Calculated properties

Compound  Space group  System  Functional  Remark  Result
Y8Sc24N32Br  P1, No. 1  without spin polarization  r2SCAN  -  density 4.77 g/cm3; E_coh per atom 6.33 eV atom⁻¹; Fermi-level density of states 0.06 per eV per atom
HfTa2Te6 (20-1)  C2/m, No. 12  -  vdW-DF-cx  -  work function 4.76 eV
chalcopyrite ZnSnP2  I-42d, No. 122  -  r2SCAN  -  formation energy E_f of the most favorable swap defect between two different elements 0.81 eV
Rb3CaNb4(PO4)8  P1, No. 1  -  PBEsol  -  formation enthalpy -2.51 eV atom⁻¹
Cs3NaTe4 (101)  Immm, No. 71  -  r²SCAN+rVV10  -  E_surf 0.24 J/m2
TaMn3Pt12  P4/mmm, No. 123  -  r2SCAN  -  bulk modulus K 238 GPa
Fe3Sn7  Im-3m, No. 229  -  r2SCAN  -  formation enthalpy 0.23 eV atom⁻¹
Cu2InBSe4 (103)  I-42m, No. 121  -  r2SCAN  -  E_surf 0.42 J/m2
YSiTe3  P2_1/m, No. 11  -  r²SCAN+rVV10  -  net magnetic moment μ 0.00 μ_B/atom
Sc4Te3S2  C2/m, No. 12  -  r2SCAN  -  volume 25.2 Å³ per atom
Y6RuO12  R-3, No. 148  -  r2SCAN  -  volume 13.4 Å³ per atom
K3V3O8  P-3m1  (0001) surface  r²SCAN+U  -  adsorption energy of atomic hydrogen on a surface anion 0.04 eV
Hg4Se3S (110)  Pmn2_1, No. 31  -  r²SCAN+rVV10  -  ionisation energy 5.49 eV
Fe2VSe3  P21/m  -  r2SCAN  -  maximum on-site magnetic moment 3.08 μ_B; J_s 0.00 T
hexagonal ReB2 (10-10)  -  -  r2SCAN  on (10−10), nearest to B  adsorption energy ΔE_ads of CH4 dissociated into neighboring fragments, calculated with r2SCAN -0.92 eV
SnSO4  Pnma  -  G0W0@r²SCAN  -  one-shot GW band gap 6.56 eV
KScO2  R-3m, No. 166  -  Slack's formula on r²SCAN+rVV10's elastic constants  -  Slack-model lattice thermal conductivity κ_L at 300 K 33.3 W/m·K
Co7Pt  Fm-3m, No. 225  -  r2SCAN  -  bulk modulus K 209 GPa
HfTi3  P6_3/mmc, No. 194  -  r²SCAN+rVV10  -  net magnetic moment μ 0.00 μ_B/atom
CoBe3  P4/mmm, No. 123  -  r2SCAN  -  density 4.30 g/cm3; ΔE vs. competing phases 46 meV atom⁻¹; E_coh per atom 4.21 eV atom⁻¹; Fermi-level density of states 0.41 per eV per atom
LiPrTiO4  P4/nmm  -  HSE06  4f levels left out  calculated E_g (direct) 4.16 eV; calculated band gap including spin-orbit coupling 4.06 eV
Rb2Cu2ThS4  C2/m, No. 12  -  r2SCAN  -  formation enthalpy -1.42 eV atom⁻¹
As4Te5Se  Cm, No. 8  -  r²SCAN+rVV10  -  volume 27.6 Å³ per atom
Zr3InC  Cmcm, No. 63  -  r2SCAN  -  volume 19.2 Å³ per atom